Simulation summary

ordered Rb1.5Cs0.5AgBi [Pm, #6]
functional: GGA-PBEsol
bulk modulus B_0: 15 GPa

HoSe [I4/mmm]
functional: WC
electronic DOS in a window of about ±0.4 eV centered on the Fermi energy: 0.507 states/eV per atom
largest atomic spin magnetic moment: 4.063 μB

RbKMoCl4Br2 [C2, #5], -1.2% [001] uniaxial strain
functional: r²SCAN
largest atomic spin magnetic moment: 1.501 μB
strain energy per atom: 0.243 meV atom⁻¹
longitudinal stress in uniaxial tension (+) or compression (−): -0.218 GPa

HfAgCuAl intermetallic [F-43m, #216]
functional: PET-OMat-S (machine-learned potential)
remark: without LO-TO splitting
ω_max(Γ): 223 1/cm

Ag3In intermetallic [I4/mmm, #139], +1.6% [001] uniaxial strain
functional: MS2
electronic DOS in a window of about ±0.2 eV centered on the Fermi energy: 0.300 states/eV per atom
Fermi velocity averaged over the Fermi surface: 12.29 10⁵ m/s

Pt2SbN3 [P21], on the lattice of Pt2AsN3
functional: r²SCAN
⟨d_NN⟩: 1.761 angstrom
average Sb-site bond length (first coordination sphere): 2.020 angstrom

Sr2CoBiO6 (strontium cobalt bismuth oxide) [I4/m, #87]
functional: PET-OMat-S (machine-learned potential)
volume: 13.5 A^3/atom

NaSrHgBi intermetallic [F-43m, #216], -1.5% biaxial strain parallel to (001)
functional: HSE03
calculated band gap: 0.50 eV

PbZnTe2 (lead zinc telluride) [R3m, #160], -2% biaxial strain parallel to (0001)
functional: HSE06+D3
softest optical mode frequency at q = 0 (negative if unstable): 21.78 1/cm

Rh2Pd3 intermetallic [R-3m, #166], +0.8% [1-100] uniaxial strain
functional: PET-OMat-S (machine-learned potential)
strain energy per atom: 0.573 meV atom⁻¹
longitudinal stress in uniaxial tension (+) or compression (−): 1.536 GPa

TaZrCo4Mo2 intermetallic [P-4m2, #115], lattice parameters set to TaNbCo4Mo2 values
functional: r²SCAN
electronic DOS in a window of about ±0.2 eV centered on the Fermi energy: 0.921 states/eV per atom

Sr2InBiO2Te3 [Cm, #8]
functional: SevenNet-l3i5 (machine-learned potential)
volume: 28.8 A^3/atom

C7H5P [Pc, #7]
functional: r2SCAN+D3(BJ)
Hill shear modulus: 3.60 GPa
isotropic Young's modulus in the Voigt–Reuss–Hill (VRH) scheme: 9.37 GPa
Poisson's ratio (Voigt–Reuss–Hill average): 0.300

ZrGeO4 [I41/a, #88], strained +6.75% in shear between [100] and [001]
functional: mBJ
remark: doubtful
hole effective mass (harmonic mean over directions): 1.562 m_0

Sb3S4 [P63/m, #176]
functional: SG4
electronic DOS in a window of about ±0.4 eV centered on the Fermi energy: 0.382 states/eV per atom

ZrSeHBr [R3m, #160]
functional: r2SCAN+D3(BJ)
hole effective mass (harmonic mean over directions): 0.775 m_0
Hill shear modulus: 26.06 GPa
isotropic Young's modulus in the Voigt–Reuss–Hill (VRH) scheme: 65.02 GPa
second-order elastic constant C11: 156.9 GPa
second-order elastic constant C12: 42.50 GPa

GeO2 [P21/c, #14]
functional: LDA
remark: doubtful
hole effective mass (harmonic mean over directions): 8.236 m_0

ordered IrSbSe0.25S0.75 [R3, #146]
functional: HSE
calculated band gap: 2.12 eV

Re2WS4Te2 [P3m1, #156]
functional: optB88-vdW
electronic DOS in a window of about ±0.2 eV centered on the Fermi energy: 0.435 states/eV per atom

Sr4GaSi3 [Pmm2], +1% uniaxial strain along [001]
functional: r²SCAN
maximum first-shell Ga–neighbour separation r_max: 2.550 angstrom
average Poisson strain: -0.183 %

PtCu3 intermetallic [Pmm2, #25], -1% [010] uniaxial strain
functional: PET-OMat-S (machine-learned potential)
strain energy per atom: 0.825 meV atom⁻¹
longitudinal stress in uniaxial tension (+) or compression (−): -2.038 GPa

Dy2CuGa intermetallic [P4/mmm, #123], -2.25% strain along [001], no Poisson relaxation
functional: PBEsol+SOC
remark: not the ground state
electronic DOS in a window of about ±0.2 eV centered on the Fermi energy: 3.968 states/eV per atom
largest atomic spin magnetic moment: 4.514 μB
maximum magnitude of the site-projected orbital moment: 3.228 μB

Zr6RuGa2 intermetallic [P-62m, #189]
functional: GGA-PBEsol
second-order elastic constant C33: 165.6 GPa
second-order elastic constant C44: 56.51 GPa
Poisson's ratio (Voigt–Reuss–Hill average): 0.314
longitudinal acoustic velocity (polycrystalline average): 5.028 km/s
polycrystalline transverse sound velocity: 2.620 km/s
elastic-constant Debye temperature T_D: 323.6 K

Ru2Pt7 intermetallic [P-31m, #162]
functional: HSE
bulk modulus B_0: 292 GPa

MgAg2MnO4 (magnesium silver manganese oxide) [P2/m, #10], -2.25% biaxial strain parallel to (001)
functional: HSE
volume: 11.4 A^3/atom

ordered MnP0.25Sb0.625As0.125 [Cm, #8]
functional: HSE
calculated band gap: 0.00 eV

Fe6Al2O (iron aluminum oxide) [Fm-3m, #225]
functional: r²SCAN
remark: doubtful
enthalpy of formation: -0.24 eV atom⁻¹

CF4 [C2/c]
functional: HSE06+D3
m_e*: 0.67 m_0

ReFe2Si3 (rhenium iron silicide) [Cmmm, #65]
functional: MS-B86bl
remark: doubtful
enthalpy of formation: -0.09 eV atom⁻¹

A15 Cr3Ir, +1.5% biaxial strain parallel to (001)
functional: r²SCAN
remark: doubtful
⟨d_NN⟩: 2.349 angstrom
lattice strain perpendicular to the (001) planes: -1.247 %

ordered In0.5Ga0.5Se [P4/mmm, #123]
functional: GGA-PBEsol
volume: 22.5 A^3/atom

Ba2AuP (barium gold phosphide) [R3m, #160]
functional: WC
remark: doubtful: it includes the strain energy of another functional's geometry
enthalpy of formation: -0.80 eV atom⁻¹